First-principles data

Ru3 Sn1 Ta2 (Pmmm, No. 47) was studied in r2SCAN, where its EFG tensor eigenvalue V_zz for Ta equals 5.18 ×10²¹ V/m², its Ta-site field-gradient asymmetry parameter equals 0.17, its Ta NQCC (absolute value) equals 397 MHz, its highest-frequency Ta NQR line equals 84.8 MHz, its EFG tensor eigenvalue V_zz for Sn equals -7.77 ×10²¹ V/m² and its Sn-site field-gradient asymmetry parameter equals 0.82. Within r²SCAN+rVV10, orthorhombic Ge2ON2(010) covered by tetragonal NbAs(001) is found to have an interface dipole barrier of -0.91 eV.